When a neutral Hf vacancy (site 4 of 5) in tetragonal intermetallic Hf<sub>12</sub>Al<sub>3</sub>Sn (P4/mmm) (supercell size: 32 atoms, reference: pure elements) is calculated with r2SCAN+SOC (remark: doubtful: it includes the strain energy of another functional's geometry), the formation energy is 2.45 eV.
We ran HSE06 hybrid DFT on a neutral Zr vacancy (3-fold site) in Zr3InN2 (P63/mmc) (36-atom cell, from the pure elements) (remark: doubtful: it includes the strain energy of another functional's geometry) and found that its formation energy is 2.61 eV.
We ran DFT (PBEsol) on a neutral Ga antisite on the P site (site 1 of 6) in trigonal gallium aluminum phosphide Ga<sub>2</sub>AlP<sub>3</sub> (P3m1) (supercell size: 36 atoms, reference: pure elements) and found that its formation energy is 2.53 eV.
When a neutral Te antisite on the Se site (site 2 of 2) in orthorhombic Cd<sub>4</sub>SSe<sub>2</sub>Te (Pma2) (supercell size: 32 atoms, reference: pure elements) is calculated with r2SCAN+SOC (remark: doubtful: it includes the strain energy of another functional's geometry), the formation energy is 0.46 eV.
When a neutral Cu vacancy in cubic intermetallic ZrRh<sub>2</sub>Cu (Fm-3m) (supercell size: 32 atoms, reference: pure elements) is calculated with r2SCAN meta-GGA, the formation energy is 1.46 eV.
When a neutral P antisite on the Al site in monoclinic In<sub>3</sub>AlP<sub>3</sub>Sb (Cm) (supercell size: 32 atoms, reference: pure elements) is calculated with PET-MAD-S 1.6 (machine-learned potential), the formation energy is 2.31 eV.
When a neutral Sn antisite on the Ge site (site 5 of 6) in monoclinic Sn<sub>5</sub>Ge<sub>6</sub>C (Cm) (supercell size: 36 atoms, reference: pure elements) is calculated with optB88-vdW (remark: doubtful: it includes the strain energy of another functional's geometry), the formation energy is 0.38 eV.
When neutral O in an interstitial position in tetragonal calcium zinc germanide CaZn<sub>4</sub>Ge<sub>3</sub> (P4/mmm) (supercell size: 32 atoms, reference: pure elements) is calculated with DFT-LDA (remark: doubtful: it includes the strain energy of another functional's geometry), the formation energy is -1.06 eV.
We ran HSE06 hybrid DFT on a neutral W interstitial in W4C3 (R-3m) (28-atom cell, C-rich) (remark: doubtful: it includes the strain energy of another functional's geometry) and found that its formation energy is 10.18 eV.
When neutral interstitial La in cubic lanthanum tantalum oxide LaTa<sub>4</sub>O<sub>12</sub> (Im-3m) (supercell size: 34 atoms, reference: pure elements) is calculated with MACE-MPA-0 (machine-learned potential), the formation energy is -9.83 eV.
When a neutral Ta vacancy (4-fold site) in tetragonal tantalum gallium silicide Ta<sub>5</sub>GaSi<sub>2</sub> (I4/mcm) (supercell size: 32 atoms, reference: pure elements) is calculated with DFT-LDA (remark: doubtful: it includes the strain energy of another functional's geometry), the formation energy is 3.72 eV.
We ran r2SCAN+rVV10 on neutral interstitial Y in monoclinic YScFe<sub>2</sub>CGe<sub>2</sub> (Cm) (supercell size: 28 atoms, reference: pure elements) and found that its formation energy is 4.29 eV.
We ran DFT (PBEsol) on neutral interstitial As in monoclinic gallium aluminum arsenide Ga<sub>2</sub>Al<sub>5</sub>As<sub>7</sub> (Cm) (supercell size: 42 atoms, reference: pure elements) and found that its formation energy is 3.27 eV.
When a neutral W vacancy (site 3 of 3) in orthorhombic intermetallic Ta<sub>3</sub>W<sub>2</sub>Mo (Cmmm) (supercell size: 36 atoms, reference: pure elements) is calculated with DFT-LDA (remark: doubtful: it includes the strain energy of another functional's geometry), the formation energy is 3.85 eV.
We ran PET-OMAD-S (machine-learned potential) on a neutral Nb interstitial in Nb2AuC (R-3m) (28-atom cell, from the pure elements) and found that its formation energy is 2.19 eV.
We ran DFT-LDA on a neutral Al antisite on the P site in monoclinic In<sub>2</sub>Al<sub>2</sub>PSb<sub>3</sub> (Pm) (supercell size: 32 atoms, reference: pure elements) (remark: doubtful: it includes the strain energy of another functional's geometry) and found that its formation energy is 1.65 eV.
We ran r2SCAN meta-GGA on a neutral In vacancy (site 1 of 3) in a sheet of ordered In<sub>0.875</sub>Ga<sub>0.125</sub>Se (supercell size: 32 atoms, reference: pure elements) and found that its formation energy is 3.35 eV.
We ran r2SCAN+SOC on a neutral Cu interstitial in AgTlS (Pnma) (24-atom cell, from the pure elements) (remark: doubtful: it includes the strain energy of another functional's geometry) and found that its formation energy is 0.87 eV.
We ran r2SCAN+D4+SOC on a neutral Te antisite on the S site (site 2 of 5) in monoclinic ordered ZnS<sub>0.625</sub>Te<sub>0.375</sub> (Cm) (supercell size: 32 atoms, reference: pure elements) (remark: doubtful: it includes the strain energy of another functional's geometry) and found that its formation energy is 1.05 eV.
We ran rVV10 on a neutral Sc vacancy (next to 6 Se) in ScSbSe2Te (P1) (30-atom cell, from the pure elements) and found that its formation energy is 5.14 eV.
We ran DFT (PBEsol) on a neutral B antisite on the S site (site 1 of 3) in orthorhombic Ag<sub>2</sub>SbBS<sub>4</sub> (Pmn2<sub>1</sub>) (supercell size: 32 atoms, reference: pure elements) and found that its formation energy is 3.43 eV.
When a neutral Mg vacancy (2-fold site) in tetragonal intermetallic Mg<sub>7</sub>Au<sub>2</sub>In (I4/mmm) (supercell size: 50 atoms, reference: pure elements) is calculated with DFT (PBEsol) (remark: doubtful: a label or description may not fit the structure that was computed), the formation energy is 1.15 eV.
We ran PET-OMat-S (machine-learned potential) on a neutral Ti vacancy (next to 4 Sb and 8 Ti) in tetragonal titanium indium antimonide Ti<sub>5</sub>In<sub>2</sub>Sb (I4/mmm) (supercell size: 32 atoms, reference: pure elements) and found that its formation energy is 1.36 eV.
When a neutral S vacancy (site 3 of 4) in ZrSn4S4Se6 (P3m1) (45-atom cell, from the pure elements) is calculated with PET-OMat-S+D3(BJ) (machine-learned potential), the formation energy is 1.52 eV.